GaAl3O6 (Cm), P substituting for O (site 1 of 6), 1 in 18; SevenNet-l3i5 (machine-learned potential); ΔE_sub: 5.68 eV
HfSiO4 (F-43m), Ag_Si, sublattice concentration 1/4; RPBE; ΔE_sub: 11.74 eV
SnC7 (P-43m), Sb_Sn, sublattice concentration 1/4; r²SCAN+D3(BJ); ΔE_sub: 1.25 eV
InGaSeTe (P3m1), Ge_Ga (next to 1 In and 3 Te), sublattice concentration 1/8; PBE+D3(BJ); ΔE_sub: 1.07 eV
ZrTiH4 (C2/m), W substituting for Zr, 1 in 4; PET-MAD-S 1.6 (machine-learned potential) (remark: doubtful); ΔE_sub: 2.75 eV
Fe (Fm-3m), Ni substituting for Fe, 1 in 27; MACE-MPA-0 (machine-learned potential); ΔE_sub: 0.06 eV
ScInGa2O6 (R3), Sn_In, sublattice concentration 1/4; PBEsol; ΔE_sub: 1.38 eV
NbO2 (I41/a), Ta_Nb, sublattice concentration 1/8; r2SCAN (remark: doubtful: it includes the strain energy of another functional's geometry); ΔE_sub: -0.77 eV
In3GaAs4 (P-43m), Pb_Ga, sublattice concentration 1/4; PBEsol (remark: doubtful: it includes the strain energy of another functional's geometry); ΔE_sub: 1.23 eV
wurtzite AlAs, Sn_Al, sublattice concentration 1/24; PBEsol; ΔE_sub: 1.64 eV
rock-salt ZrC, P_C, sublattice concentration 1/16; PBE; ΔE_sub: 0.06 eV
tetragonal PtS, P_S, -0.75% biaxial strain in the (001) plane, 1/16 doping; SevenNet-0 (machine-learned potential); ΔE_sub: -0.23 eV
SbNbS4 (P-6m2), Hf_Nb, sublattice concentration 1/4; vdW-DF-cx (remark: doubtful: it includes the strain energy of another functional's geometry); ΔE_sub: -0.76 eV
GaAlPAs (Pmm2), Zn_Al, sublattice concentration 1/8; SevenNet-l3i5 (machine-learned potential); ΔE_sub: 0.70 eV
ferroelectric LiTaO3 (R3c), Mn substituting for Li, 1 in 8; PBE; ΔE_sub: 3.25 eV
alpha-AgGaO2 (R-3m), N_O, sublattice concentration 1/14; PBEsol; ΔE_sub: 4.12 eV
MgC2 (I4/mmm), P_C, sublattice concentration 1/16; LDA (remark: doubtful: it includes the strain energy of another functional's geometry); ΔE_sub: 0.68 eV
NiFeSb (R3m), Co_Ni, sublattice concentration 1/8; r2SCAN; ΔE_sub: 0.18 eV
antifluorite Li2S (Fm-3m), Ni substituting for Li, 1 in 32; PBE; ΔE_sub: 2.83 eV
graphite (C) (P63/mmc), B_C (site 1 of 2), sublattice concentration 1/36; LDA (remark: doubtful: it includes the strain energy of another functional's geometry); ΔE_sub: 1.21 eV
TaNbN2 (Pmm2), Se substituting for N (site 2 of 4), 1 in 12; PBE (remark: doubtful: it includes the strain energy of another functional's geometry); ΔE_sub: 5.15 eV
FeGa2S4, Sb substituting for Fe in a sheet, 1 in 4; PBEsol; ΔE_sub: 0.68 eV
In3GaSe3S (P3m1), As_Se (site 2 of 3), sublattice concentration 1/12; PBE+D3(BJ); ΔE_sub: 1.36 eV
TaSnSe4 (P-3m1), In substituting for Ta, 1 in 4; rev-vdW-DF2; ΔE_sub: 0.78 eV
AgAlTe2 (R3m), Pb_Al, sublattice concentration 1/7; PBE; ΔE_sub: -0.16 eV
W2Mo5 (C2/m), Ta_Mo (site 3 of 3), sublattice concentration 1/20; WC (remark: doubtful: it includes the strain energy of another functional's geometry); ΔE_sub: -0.56 eV
TiHfO4 (F-43m), Er_Hf, sublattice concentration 1/4; r²SCAN+D3(BJ)-ATM (remark: doubtful); ΔE_sub: 3.01 eV
GaAl2P3 (P3m1), Zn_Ga, sublattice concentration 1/4; PBEsol (remark: doubtful: it includes the strain energy of another functional's geometry); ΔE_sub: 1.02 eV
Ge3Si7 (Cm), P_Si (site 6 of 7), sublattice concentration 1/21; PBEsol (remark: doubtful: it includes the strain energy of another functional's geometry); ΔE_sub: 0.24 eV
Ga4P2AsSb (Amm2), Si_As, sublattice concentration 1/4; LDA (remark: doubtful: it includes the strain energy of another functional's geometry); ΔE_sub: 1.07 eV
MnS (Fm-3m), Fe_Mn, sublattice concentration 1/16; SevenNet-l3i5 (machine-learned potential) (remark: not the ground state); ΔE_sub: 1.10 eV
WMoS3Te (P3m1), Sb_W (next to 3 S and 3 Te), sublattice concentration 1/6; SevenNet-0+D3(BJ) (machine-learned potential); ΔE_sub: 2.23 eV